Computed values

Sc2OsCu in P4/mmm
functional: HSEsol
elastic constant C13: 82.01 GPa
elastic constant C33: 141.9 GPa
elastic constant C44: 63.80 GPa
Poisson's ratio (Hill average): 0.287
longitudinal speed of sound in a polycrystal: 4.807 km/s
transverse speed of sound in a polycrystal: 2.628 km/s

zinc-blende VS
functional: SevenNet-0 (machine-learned potential)
energy relative to the Pnma structure: 393.9 meV/atom

orthorhombic Hg2Cd3Se4Te in Imm2, No. 44, -1% biaxial strain in the (100) plane
functional: HSE12
calculated band gap: 0.83 eV

triclinic C20H16Br2 in P-1, No. 2, +1.5% biaxial strain in the (001) plane
functional: HSE06+D3
remark: doubtful
hole mass (harmonic mean over directions): 5.974 m_e

trigonal Mo2CrNbN4 in P-3m1, No. 164
functional: HSE06
elastic constant C33: 781.5 GPa
elastic constant C44: 239.2 GPa
Poisson's ratio (Hill average): 0.217
longitudinal speed of sound in a polycrystal: 8.820 km/s
transverse speed of sound in a polycrystal: 5.301 km/s
elastic Debye temperature: 821.2 K

Ga3Al2P4Sb in Imm2, +3% biaxial strain in the (001) plane
functional: GFN1-xTB (tight binding)
energy relative to the unstrained cell: 11.41 meV/atom
mean in-plane stress, positive in tension: 2.557 GPa

monoclinic K3AsP2 in C2/c, No. 15
functional: PBEsol
remark: doubtful
hole mass (harmonic mean over directions): 2.554 m_e

tetragonal CaCoSn in P4/nmm, No. 129
functional: PBEsol+SOC
magnetic moment: 0.19 μB/atom

Ti3Al7 in C2/m, -2.4% biaxial strain in the (001) plane
functional: r2SCAN
volume: 15.1 Å³/atom

orthorhombic Ru5Ge in Cmmm, No. 65, on the lattice of Ni5Ge
functional: PBEsol
density of states within about 0.2 eV of the Fermi level: 0.851 states/eV per atom

TiSn2S2Se4 in P3m1, at 3 GPa
functional: r2SCAN+rVV10
lattice constant a: 3.648 Å
lattice constant c: 17.33 Å
density: 5.529 g/cm³
mean distance to the nearest neighbour: 2.585 Å
mean distance from the Ti site to its 6 nearest neighbours: 2.566 Å

orthorhombic HfZr2SiO8 in Immm, No. 71
functional: HSE06@PBE
calculated band gap: 4.39 eV